Q: What does rev-vdW-DF2 give for the splitting of surface-bound BBr into adsorbed boron and bromine atoms on Mo(110) (remark: not checked against measurements)?
A: The reaction energy with each species adsorbed separately is -0.89 eV.

Task: estimate the RPBE//rev-vdW-DF2 result for the reaction Rh(acac)* + O* → Rh* + CH3C(O)2CHC(CH3)O* on Rh(111) (acac: acetylacetonate) (remark: this method puts whole depositions too far uphill).
Answer: reaction energy with each species adsorbed separately 1.20 eV

Task: estimate the rev-vdW-DF2//r²SCAN+rVV10 result for the etch step *PtF4 + *F → PtF5(g) (the Pt is an adatom, and takes F from the terrace) on Pt(111) at a terrace loading of 3.7 F/nm² (surface area of 1.07 nm² per cell) (remark: not checked against measurements; its electronic state is in doubt).
Answer: E_rxn to the adsorbed product (lowest-energy configuration found) 0.53 eV

Task: estimate the r²SCAN+rVV10//rev-vdW-DF2 result for the reaction TiI4* + AlH2* → AlH2I* + TiI3* on Al-terminated γ-TiAl(110) (remark: this method puts whole depositions too far uphill; the energy of spin polarization is rev-vdW-DF2's; an adsorbed state has a lower form, perhaps behind a barrier; a bond is so stretched that an adsorbate may be little more than its pieces; the slab's lower magnetic state isn't used).
Answer: reaction energy with each species adsorbed separately -2.02 eV

Task: estimate the rev-vdW-DF2 result for cyclo[C(CHCH3)CHCHCHCH]* + * → cyclo[C(CHCH2)CHCHCHCH]* + H* over Ru(0001) (remark: not checked against measurements).
Answer: reaction energy with each species adsorbed separately -0.41 eV

Q: What does HSE06-D3(BJ)//r²SCAN+rVV10 give for the reaction Ru(dmbd)(CO)2* + H2 → RuH(CO)2(dmbd·H)* on β-Si3N4(0001) with 6.0 OH and 6.0 NH per nm², carrying the product of Ru(dmbd)(CO)3 → Ru(dmbd)(CO)2* + CO (1.50 nm² cell) (remark: not checked against measurements; the slab has a lower form)?
A: The reaction energy from the separated reactants to the adsorbed products, with the surface annealed is -0.67 eV.

Task: estimate the r²SCAN+rVV10//rev-vdW-DF2 result for the bond scission of adsorbed Al(C2H5)Cl that gives AlCl* and C2H5* on the Al-terminated (110) surface of Al3Ti (remark: this method puts whole depositions too far uphill).
Answer: reaction energy with each species adsorbed separately 0.51 eV

Q: What does optB88-vdW//rev-vdW-DF2 give for the MoOCl4* + SiH3* → MoOCl3* + SiH3Cl* step on the (112) surface of tetragonal MoSi2 with Si termination (remark: this method puts whole depositions too far uphill; the surface itself rearranges)?
A: The reaction energy with each species adsorbed separately is -0.09 eV.

Q: What does rev-vdW-DF2//r²SCAN+rVV10 give for the reaction O-H* + Hf(NMe2)4 → O-Hf(NMe2)3* + HNMe2 (Hf(NMe2)4 = tetrakis(dimethylamido)hafnium) at a full inhibitor layer of butylphosphonic acid (bound by BuPO3H2 + OH* → PC4H10O3* + H2O; 3.4 per nm²), less one molecule per cell, on amorphous SiO2 surface bearing 4.1 OH groups per nm² (A = 1.45 nm² per cell) (remark: not checked against measurements; one patch of a glass that a learned potential made; the separated products may be too high; the slab has a lower form)?
A: The reaction energy including product desorption, relative to the separated reactants is -0.68 eV.

Task: estimate the rev-vdW-DF2 result for the elementary step SiF* → F* + Si* on the (100) surface of CoSi terminated by both Co and Si (remark: not checked against measurements).
Answer: reaction energy with each species adsorbed separately 0.09 eV

Task: estimate the rev-vdW-DF2//r²SCAN+rVV10 result for the reaction O-H* + MoO2Cl2 → O-MoO2Cl* + HCl at a full inhibitor layer of bis(dimethylamino)dimethylsilane (bound by SiMe2(NMe2)2 + H* → SiC4H12N* + C2H7N; 3.1 per nm²) on amorphous Ta2O5 with 4.7 OH per nm² (1.27 nm² cell) (remark: not checked against measurements; one patch of a glass that a learned potential made; the slab has a lower form).
Answer: energy change of reaction from isolated reactants to adsorbed products 0.68 eV

Q: What does RPBE//rev-vdW-DF2 give for Mo(HCl)NCl4* → MoNCl4* + HCl* on the Mo/N-terminated β-Mo2N(001) surface (remark: this method puts whole depositions too far uphill)?
A: The reaction energy with each species adsorbed separately is -0.81 eV.

Task: estimate the rev-vdW-DF2 on r²SCAN+rVV10 geometries result for the reaction Si-C + H2 → Si-H + H-C of one molecule with one Si-C bond in amorphous organosilicate dielectric (SiCOH) with a CH2 bridge fraction of 0.25 (model composition Si32C16O48H32) (single site chosen for a low-energy transition state: bond length 1.88 Å, Si under attack with 1 O and 3 C neighbors, departing C with 2 H and 2 Si neighbors and angles to the bond of 107°, 108° and 117°) (remark: the same calculation in r2SCAN+rVV10 missed its lab check on reaction energies; the glass is a bond-switching model).
Answer: reaction energy ΔE referenced to the isolated molecule and the bare glass, negative if favorable 0.40 eV

Task: estimate the optB88-vdW//rev-vdW-DF2 result for the elementary step *SiHF2 → *SiHF + *F on the Ni/Si-terminated (010) facet of NiSi in the cell setting with b < a < c (remark: not checked against measurements).
Answer: reaction energy with each species adsorbed separately -0.47 eV

Task: estimate the rev-vdW-DF2//r²SCAN+rVV10 result for the reaction GeH4(g) → GeH3* + H* (dissociative adsorption) at two neighbouring rebonded atoms at a step's foot (bare Si and bare Si) on rebonded SB steps on clean Si(001)-(2×1) (A = 4.73 nm² per surface cell) (remark: not checked against measurements; a structure isn't fully relaxed; its electronic state is in doubt; the steps were kept buckled, though a level form with spins is lower in some methods).
Answer: reaction energy with the separated reactants as the zero of energy, to the product -2.28 eV

Task: estimate the r²SCAN+rVV10 result for the etch step (*Si)2(*SiH)GeH + H(g) → (*Si)2GeH2 + *SiH• (H• breaking the Ge-Si dimer bond, from the Ge side) on Si0.5Ge0.5(100) (2×1) reconstruction with one H on each atom of the dimers (initial bond lengths at one Ge site: Ge–H 1.54 Å, Ge–Si 2.40, 2.41, 2.44 Å, cell area 1.22 nm²) (remark: not checked against measurements; one random arrangement of the alloy).
Answer: reaction energy with the separated reactants as the zero of energy -1.15 eV

Q: What does rev-vdW-DF2 on r²SCAN+rVV10 geometries give for the reaction Si-O + H2O → Si-OH + H-O of one molecule with one Si-O bond in a-Al2SiO5 (a single typical 1.61 Å bond between the attacked Si (bound to 4 O) and the leaving O (bound to 2 Si, bond angle 144°)) (remark: the same calculation in r2SCAN+rVV10 missed its lab check on reaction energies; a learned potential made the glass; the search is unsure in glasses with a metal)?
A: The reaction energy ΔE referenced to the isolated molecule and the bare glass, negative if favorable is 0.24 eV.

Q: What does optB88-vdW//rev-vdW-DF2 give for the reaction CH2C(O)CHCO* + O* → CHC(O)CHCO* + OH* on the Co(0001) surface (remark: not checked against measurements)?
A: The reaction energy with each species adsorbed separately is 0.65 eV.

Task: estimate the ωB97M-V//r²SCAN+rVV10 result for the reaction Hf(NMe2)4 → HfC8H24N4(H)* (in which the surface's O-H bond parts, with what it took from the surface in brackets; Hf(NMe2)4 = tetrakis(dimethylamido)hafnium) at a full inhibitor layer of iodoethane (bound by EtI → C2H5* + I*; 1.7 per nm²), less one molecule per cell, on amorphous HfO2 surface bearing 6.7 OH groups per nm² (A = 1.19 nm² per cell) (remark: not checked against measurements; one patch of a glass that a learned potential made).
Answer: energy change of reaction from isolated reactants to adsorbed products -2.55 eV

Q: What does HSE06-D3(BJ)//r²SCAN+rVV10 give for the reaction H(g) + SiH3* → SiH2* + H2(g) (abstraction by a radical) at a surface Si atom at a step's edge on bilayer-stepped 4H-SiC(000-1), otherwise H-saturated (H on an adjacent Si, 2.62 nm² surface cell) (remark: not checked against measurements)?
A: The E_rxn (separated products vs. separated reactants) is -0.78 eV, the pre-desorption reaction energy, from separated reactants to adsorbed products is -0.85 eV and the energy required to desorb the gaseous product is 0.06 eV.

Task: estimate the rev-vdW-DF2 result for the surface reaction cyclo[CH2CH2CH2CH2CH2](ads) → cyclo[CH2CH2CH2CH2CH](ads) + H(ads) on NiAl(110) with mixed Al/Ni termination (remark: not checked against measurements).
Answer: reaction energy with each species adsorbed separately 0.67 eV

Q: What does rev-vdW-DF2 give for the surface reaction cyclo[CCCH2CHCHCHCHCH](ads) → cyclo[CCCH2CCHCHCHCH](ads) + H(ads) on IrAl(110) with mixed Al/Ir termination (remark: not checked against measurements)?
A: The reaction energy with each species adsorbed separately is 0.73 eV.

Q: What does optB88-vdW//rev-vdW-DF2 give for the reaction SiFI* → SiF* + I* on Si-terminated Mo3Si(110) (remark: not checked against measurements)?
A: The reaction energy with each species adsorbed separately is -0.03 eV.

Q: What does optB88-vdW//rev-vdW-DF2 give for the bond scission of adsorbed CH3NH that gives CH3* and NH* on the Si-terminated (10-12) surface of TaSi2 (remark: not checked against measurements; the surface itself rearranges)?
A: The reaction energy with each species adsorbed separately is -0.77 eV.